ordered AlP<sub>0.75</sub>Sb<sub>0.25</sub> (Amm2, No. 38), uniaxial strain ε = +2% along [100] by PET-OMat-S (machine-learned potential) => elastic strain energy 2.754 meV per atom, uniaxial stress (tension positive) 1.945 GPa
SrPdSb (P-6m2) by HSE06 (remark: doubtful: it includes the strain energy of another functional's geometry) => formation enthalpy -1.04 eV/atom
AgScO<sub>2</sub> (P6<sub>3</sub>/mmc, No. 194) by PBEsol => volume per atom 13.5 Å^3/atom
Pd<sub>2</sub>Ag<sub>3</sub> (R-3m, No. 166) by HISS => volume per atom 16.5 Å^3/atom